When Cu2S (phase not stated) is measured, the electron affinity is 4.3 eV. When tetragonal dicopper sulfide(001) surface (10.4 Å thick layer) is calculated with PBEsol+D3(BJ), the E_vac − E_CBM is 3.69 eV.
In experiments on HfO2 (phase not stated), the electron affinity is 2.5 eV. When hafnium(IV) oxide(100) surface [P4_2/nmc, No. 137] (8.9 Å thick layer) is calculated with PBE0@PBE, the E_vac − E_CBM is 1.01 eV.
When AsIr2S2Sb(001) surface [P2_1, No. 4] (11.8 Å thick layer) is calculated with HSE06@PBE, the E_vac − E_CBM is 4.39 eV.
We ran r²SCAN on an atomically thin sheet of BiSbTe3 and found that its E_vac − E_CBM is 4.37 eV.
We ran HSE06 on an atomically thin sheet of GeP3Si2 and found that its E_vac − E_CBM is 3.71 eV.
We ran PBE on 4H-germanium(0001) surface (H-terminated 13.3 Å slab) and found that its E_vac − E_CBM is 4.25 eV.
We ran PBE0@PBE on a (11-20) surface slab of GaInN2 (thickness ≈ 8 Å, indices referred to the ordered cell, Al substituted for the outermost In) and found that its E_vac − E_CBM is 3.88 eV.
When BaPbS2(11-20) surface [R-3m, No. 166] (8.7 Å thick layer) is calculated with PBEsol, the E_vac − E_CBM is 2.07 eV.
When InN2Sc(11-20) surface [R-3m, No. 166] (8.1 Å thick layer) is calculated with PBEsol, the E_vac − E_CBM is 3.91 eV.
When AlN4Sc3(010) surface [C2/m, No. 12] (6.2 Å thick layer) is calculated with LDA, the E_vac − E_CBM is 2.90 eV.
We ran PBEsol on the (010) surface of α-HGaO2 [Pnma] (7.4 Å film) and found that its E_vac − E_CBM is 4.13 eV.
When Al5NP4(100) surface [Imm2, No. 44] (5.6 Å thick layer) is calculated with PBE, the E_vac − E_CBM is 4.86 eV.